DFT results

r2SCAN with HSE06 band edges predicts that S_N in Ag3NSeO3 (R3c) has a (+/0) level relative to the valence band maximum of 0.95 eV, a (+/0) level's depth below the conduction band minimum of 0.90 eV, a (0/-) level relative to the valence band maximum of 1.34 eV and a (0/-) level's depth below the conduction band minimum of 0.51 eV.

RPA+ on HSE06's orbitals gives N_i migration in rhombohedral YOF (-3 charge state) (remark: In r2SCAN a form with the displaced host atom further from the guest, or the host further rearranged, lies up to 0.5 eV below the lowest compact form; In r2SCAN the search met a form with two or more host atoms on other elements' sites, 1.3 eV under the path's top; this method missed its lab check) a (0 0 1) in-plane migration barrier of 2.31 eV.

DFT-HSE06 predicts that S_Zn in ordered Cd0.5Zn0.5S (Pna21) has a (-/2-) level relative to the valence band maximum of 2.13 eV and a (-/2-) level's depth below the conduction band minimum of 0.55 eV.

DD-RSH-CAM predicts that Li_Sr in ordered Ba0.25Sr0.75F2 (Pm-3m) has a (+/-) level relative to the valence band maximum of 3.38 eV and a (+/-) level's depth below the conduction band minimum of 9.11 eV.

r2SCAN+rVV10 predicts that Na2Pd(OH)6 (P-3) has a theoretical bandgap energy of 2.44 eV.

r2SCAN+U predicts that Y2Mn2O7 (Fd-3m) has a nearest-neighbour bond length d(Mn–O) of 1.92 Å and a nearest-neighbour bond length d(Y–O) of 2.15 Å.

r2SCAN+rVV10 predicts that the (110) facet of anti-Th3P4-type Pr4Bi3 (terminated by Bi over Pr and, on the other side, terminated by Pr over Bi) has a γ_avg of 1.00 J/m2 and a mean direction-averaged surface stress (tensile positive) of 0.4 N/m.

r2SCAN+rVV10 gives the (103) facet of CuInGa4Se8 (P-42m) (terminated by Se over Se and Ga) a surface energy per unit area of 0.65 J/m2.

r2SCAN+rVV10 gives Ba6Pt2Cu (C2/m) a net magnetic moment of the monolayer of 0.64 μB per formula unit, a single-layer thickness (outermost atoms, center to center) of 3.35 Å, a repeat distance per layer in the bulk of 7.41 Å and a shortest interlayer contact of 4.65 Å.

DFT-r2SCAN gives the (110) facet of PdAu4In2 (Cmmm) (terminated by half a plane of Au over AuIn) a WF of 4.51 eV.

r2SCAN+rVV10 gives Sr2IrSi (R3m) a theoretical E_g (1L) of 0.00 eV.

DFT-r2SCAN gives the (100) facet of CoIrP (F-43m) (terminated by half a plane of P over CoIr) a displacement of surface phosphorus atoms away from the middle of the slab of -0.32 Å.

r2SCAN with HSE06 band edges predicts that H_i in BaB2Se6 (Cmce) has a (+/-) level relative to the valence band maximum of 0.80 eV and a (+/-) level's depth below the conduction band minimum of 1.92 eV.

DFT-r2SCAN predicts that a statistically disordered mixed crystal of MnCo0.25Ni0.75Si (Pnma) has a heat of formation of -0.50 eV per atom.

r2SCAN with HSE06 band edges predicts that F_O in thortveitite (Sc2Si2O7) (lattice site 8j, frac. coords. 0.24 0.16 0.21, grown under conditions where the defect forms most readily) has a formation energy (E_F = E_g/2) of -0.03 eV.

r2SCAN+rVV10 with HSE06 band edges predicts that Se on Sb's site in cubic K3Sb (Fm-3m) has a (+/0) level relative to the valence band maximum of 1.46 eV and a (+/0) level's depth below the conduction band minimum of 0.01 eV.